Task: estimate the r2SCAN+rVV10 result for La₂Zr₂O₇(110) with a Si₃Ge(112) [diamond structure (110)] overlayer.
Answer: work of separation 1.19 J/m², shortest interatomic distance across the interface 1.70 angstrom and interface dipole Δ 2.02 eV

Q: What does r2SCAN+rVV10 with HSE06 band edges give for tetragonal ZrO₂(001)/Ba₂ZrO₄(001)?
A: The valence band offset Ev(ZrO₂) − Ev(Ba₂ZrO₄) is -0.770 eV and the conduction band offset Ec(ZrO₂) − Ec(Ba₂ZrO₄) is 0.312 eV.

Task: estimate the r2SCAN+rVV10 result for Fm-3m Au(110) on R-3m KSmS2(10-14).
Answer: shortest interatomic distance across the interface 2.43 angstrom and interface dipole Δ 1.76 eV

Task: estimate the r2SCAN result for amorphous SiO2/HfO2 with an oxide layer of 75% Ga and 25% Ce (remark: a learned potential made the glass).
Answer: ΔVth -0.207 V, additional thickness 2.32 angstrom and formation energy E_f per cation (crystalline oxide reference) 0.361 eV

Task: estimate the r2SCAN+rVV10 result for cubic GaN(110) with a bcc W(110) overlayer.
Answer: shortest interatomic distance across the interface 2.26 angstrom and interface dipole Δ 0.978 eV

Task: estimate the r2SCAN+rVV10 result for Im-3m W(111) on P63mc MgTe(10-10).
Answer: shortest interatomic distance across the interface 2.74 angstrom and interface dipole Δ -0.427 eV

Q: What does r2SCAN give for the scandium molybdenum nitride Sc₅MoN₆ [C2/m]?
A: The magnetization M is 0.0 μB per atom.

Q: What does r2SCAN+rVV10 give for Fm-3m Co2MnSi(110) on Fm-3m Ba2MgWO6(110) (remark: this method failed a lab check: work of separation)?
A: The work of separation is 1.20 J/m².

Q: What does r2SCAN+rVV10 with HSE06 band edges give for Cu₂SnS₃(010) covered by ZrRh₃(110) (remark: this method failed a lab check: a barrier's change between two metals on one substrate)?
A: The n-type barrier height is -0.0582 eV and the p-type barrier height is 0.661 eV.

Q: What does HSE06 + SOC give for an AlAs/ZnMgS (Zn fraction 0.25) heterostructure, coherently strained to (110)-oriented Ge?
A: The valence band offset Ev(AlAs) − Ev(Zn₀.₂₅Mg₀.₇₅S) is 2.00 eV, the theoretical energy gap of AlAs is 1.97 eV and the theoretical energy gap of Zn₀.₂₅Mg₀.₇₅S is 3.98 eV.

Task: estimate the r2SCAN+rVV10 result for Ba₄Ta₂O₉(101̄0) with an IrSi(010) overlayer, fit 2.
Answer: shortest interatomic distance across the interface 1.68 angstrom and interface dipole Δ 3.21 eV

Q: What does r2SCAN+rVV10 with HSE06 band edges give for AlSb(110)/CuGaS₂(110)?
A: The valence band offset Ev(AlSb) − Ev(CuGaS₂) is 0.570 eV and the conduction band offset Ec(AlSb) − Ec(CuGaS₂) is -0.0597 eV.

Task: estimate the r2SCAN+rVV10 result for Sr₃BiN(110) with a V₈N(100) overlayer.
Answer: shortest interatomic distance across the interface 1.81 angstrom and interface dipole Δ 2.70 eV

Task: estimate the r2SCAN result for intermetallic YNiOs [Imma].
Answer: bulk modulus B0 168 GPa

Q: What does r2SCAN+rVV10 give for NdPt₂(111) with a Nb₂GaC(0001) overlayer?
A: The work of separation is 3.63 J/m², the shortest interatomic distance across the interface is 2.74 angstrom and the contact potential difference Φ(Nb₂GaC) − Φ(NdPt₂) is 0.747 eV.

Q: What does r2SCAN+rVV10 with HSE06 band edges give for I-4 ZnIn2Se4(100) on I-42m Cu2HgGeS4(001)?
A: The valence band offset Ev(ZnIn₂Se₄) − Ev(Cu₂HgGeS₄) is -1.73 eV and the conduction band offset Ec(ZnIn₂Se₄) − Ec(Cu₂HgGeS₄) is -1.00 eV.